Calculated properties

According to DD-RSH-CAM, Ag on the Y site in trigonal yttrium oxyfluoride (remark: this charge state isn't settled) has a distance from the Ag atom to its nearest neighbour, O (charge +3) of 1.93 Å and a displacement of the Ag atom from the lattice site (charge +3) of 0.96 Å.
At the HSE06 level, an interstitial Ag atom in rhombohedral barium titanate shows a distance from the Ag atom to its nearest neighbour, O (charge +3) of 1.96 Å, a distance from the Ag atom to its nearest neighbour, O (charge +2) of 2.09 Å and a distance from the Ag atom to its nearest neighbour, O (charge +1) of 2.10 Å.